First-principles data

According to r2SCAN, the (311) surface of YPtSb in F-43m (ending in Y over Sb) has a vacuum work function of 2.80 eV.